Calculated properties

| crystal | case | method | remark | result |
|---|---|---|---|---|
| a-SiO_x with x = 1.75 (simulation cell: Si40O70) | one HF molecule | r²SCAN on r²SCAN+rVV10 geometries | not checked against measurements; the glass is a bond-switching model | solution energy at the lowest site (from the free gas, negative if bound, median over 5 cells) -0.42 eV |
| a-MgSiO3 | one He atom | r²SCAN+rVV10 | not checked against measurements; a learned potential made the glass | solution energy at the lowest site (from the free gas, negative if bound, median over 5 cells) 0.01 eV; solution energy at the lowest site with zero-point energy (from the free gas, negative if bound, median over 5 cells) 0.05 eV |